According to one-shot HSE06 on r2SCAN+rVV10 orbitals and geometries, a Pca2_1 ZrO₂ (010) slab in vacuum (6 cation layers) (top and bottom surfaces each with 2 adsorbed HF per 27 Å² cell, polar direction c) (remark: not checked against measurements; sensitive to the arrangement of H; the k-mesh can miss a band edge) has an electron affinity from the bulk CBM, averaged over both surfaces of 3.05 eV.
At the r2SCAN+rVV10 level, an antipolar o-Hf₀.₅Zr₀.₅O₂ (100) film (Pbca, freestanding, 6 cation layers thick) (indices defined for lattice constants 10.0, 5.2, 5.1 Å, hafnium and zirconium occupying alternate planes, double-sided adsorption with 1 HCl per side in a 27 Å² cell) (remark: not checked against measurements; sensitive to the arrangement of H; the k-mesh can miss a band edge) shows an electron affinity from the bulk CBM, averaged over both surfaces of 3.89 eV.
According to one-shot HSE06 on r2SCAN+rVV10 orbitals and geometries, an unsupported (1̄11) nanosheet comprising 3 cationic layers of m-HfO₂ (P21/c) (4 H₂O(ads) per side per cell, cell area 44 Å²) (remark: not checked against measurements; some molecules are loosely bound and turn easily; sensitive to the arrangement of H; the k-mesh can miss a band edge) has an electron affinity from the bulk CBM, averaged over both surfaces of 0.47 eV.